Simulation summary

rev-vdW-DF2 gives adsorbed CH3CH2C(O)CHCHCCH on Mo(110) a ΔZPE of adsorption of -0.03 eV, a net Bader charge of the adsorbate of -2.11 e, a work function shift on adsorption at 1 adsorbate per 1.12 nm² of -0.70 eV and a wavenumber of the stiffest harmonic adsorbate mode of 3026 cm-1.